First-principles data

Calculations on MnV5O12 [C2] with r2SCAN+U yield a depth of the opposite-spin VBM below the overall VBM of 2.91 eV and an E_CBM(opposite spin) − E_CBM of 0.32 eV.